First-principles data

Within OFR2, dihafnium silicide in I4/mcm is found to have a DOS within ~0.2 eV of E_F of 0.399 states/eV per atom.

Within TPSS, TaNbAu2 in P4/mmm (in the unit cell of TaNbPd2) is found to have a DOS within ~0.2 eV of E_F of 0.746 states/eV per atom.

Within vdW-DF2, ZrV5O3 in P31m (on the lattice of ZrAg5O3) is found to have a DOS within ~0.2 eV of E_F of 1.261 states/eV per atom, a spin polarization around the Fermi energy of 32.87 % and a largest local spin magnetic moment μ_spin of 2.063 μB.

Within optB88-vdW, Na2MnSnSTe3 in Cm is found to have a DOS within ~0.2 eV of E_F of 0.233 states/eV per atom, a spin polarization around the Fermi energy of -6.12 % and a largest local spin magnetic moment μ_spin of 3.812 μB.